a 5-atom Nb cluster on bare α-Al2O3(0001) (lowest form found, unreacted with the surface) was studied in DFT-PBEsol (remark: the same calculation in r2SCAN+rVV10 missed its lab check; the program warned about an electronic state; the flat form isn't level), where its binding energy per atom relative to free atoms (positive = bound) equals 5.67 eV. Within HSE06+D3(BJ)//r2SCAN+rVV10, a 2-atom Fe nanocluster on the CH3-capped Si(111) surface, one CH3 per top Si atom (most favorable adsorption geometry found, cluster unreacted with the surface) (remark: the same calculation in r2SCAN+rVV10 missed its lab check; an atom lies within the surface; the lowest form lies wholly beneath the top layer; the flat form isn't level) is found to have a binding energy per atom relative to free atoms (positive = bound) of 2.22 eV. Within rev-vdW-DF2, a supported Ni4 cluster on the bare (10-10) facet of ZnO in the wurtzite (B4) structure (most favorable adsorption geometry found, cluster unreacted with the surface) (remark: the same calculation in r2SCAN+rVV10 missed its lab check; the program warned about an electronic state; a cluster changed between flat and heaped in this method; the flat form isn't level) is found to have a binding energy per atom relative to free atoms (positive = bound) of 3.33 eV. Within DFT-PBEsol, a 5-atom Nb cluster on TiN(111) capped by 1 ML O occupying the N sites of the following layer (most favorable adsorption geometry found, cluster unreacted with the surface) (remark: the same calculation in r2SCAN+rVV10 missed its lab check; a larger cell may hold a lower, longer shape; the program warned about an electronic state; an idealized termination) is found to have a binding energy per atom relative to free atoms (positive = bound) of 5.83 eV. Sb_3 adsorbed on 4H-SiC(0001) precovered with 1 ML of H (one atop each topmost Si) (most favorable adsorption geometry found, cluster unreacted with the surface) was studied in rev-vdW-DF2 (remark: the same calculation in r2SCAN+rVV10 missed its lab check), where its binding energy per atom relative to free atoms (positive = bound) equals 2.02 eV.